SnGeSi2O8 (P2/m), V_Si⁰, supercell size: 48 atoms, reference: pure elements / HSE06 (remark: doubtful: it includes the strain energy of another functional's geometry) / ΔEf 14.97 eV
FePd3 (P63/mmc), Fe_Pd⁰, Fe-rich environment, 24 atoms per supercell / MACE-MPA-0 (machine-learned potential) / ΔEf 0.00 eV